First-principles data

When epsilon-Fe5Al8 is calculated with SOGGA11 (remark: doubtful: it includes the strain energy of another functional's geometry), the energy of formation is -0.29 eV per atom.

We ran PBEsol on CoNi3Au2Cu2N2 (space group Fmmm) and found that its energy of formation is -0.04 eV per atom.

We ran PET-OMAD-S (machine-learned potential) on Li3Ba2TaN4 (space group C2/c, no. 15) and found that its energy of formation is -0.94 eV per atom.

When Nb2IrPd (space group P4/mmm) is calculated with rev-vdW-DF2 (remark: doubtful: it includes the strain energy of another functional's geometry), the energy of formation is -0.43 eV per atom.

We ran HSE06 on Bi2Si2O7 (space group C2/m, no. 12) and found that its energy of formation is -2.16 eV per atom.

When Zr6Co6Li2Ni (space group Immm, no. 71) is calculated with r2SCAN, the energy of formation is -0.12 eV per atom.

When IrO2 (space group P4_2/mnm, no. 136) is calculated with PBEsol, the energy of formation is -0.88 eV per atom. Measurements on it find a formation enthalpy of -241.5 kJ/mol (298 K).

We ran r2SCAN+rVV10 on YNi2Ge (space group P6_3/mmc, no. 194) and found that its energy of formation is -0.62 eV per atom.

We ran r2SCAN on Sc3Ni4Ge2Si2 (space group Immm, no. 71) and found that its energy of formation is -0.86 eV per atom.

When YPdAs (space group P6_3mc, no. 186) is calculated with SevenNet-0 (machine-learned potential), the energy of formation is -1.19 eV per atom.

When Sn2SiSe2S2 (space group Cm) is calculated with HSE06, the energy of formation is -0.47 eV per atom.

When ZrSnO4 (space group I4_1md, no. 109) is calculated with MACE-MPA-0 (machine-learned potential), the energy of formation is -2.60 eV per atom.

When WNi4 (space group I4/m) is calculated with OFR2 (remark: doubtful: it includes the strain energy of another functional's geometry), the energy of formation is -0.11 eV per atom.

We ran r2SCAN+rVV10 on RhB (space group P63/mmc) (remark: doubtful: it includes the strain energy of another functional's geometry) and found that its energy of formation is -0.43 eV per atom.

When Ti4AlN3 MAX phase is calculated with HSE06, the energy of formation is -1.58 eV per atom.

We ran PBEsol on SrMnTeO6 (space group P312) and found that its energy of formation is -1.89 eV per atom.